EuPuF6 [#166] by r2SCAN+U => reflectivity for light of wavelength 450 nm 3 %, reflectivity for light of wavelength 550 nm 4 %, reflectivity for light of wavelength 633 nm 2 %, reflectivity for light of wavelength 650 nm 3 %
Ta2Nb10RuAu3 [#47] by r²SCAN => mean atomic volume 18 Å³/atom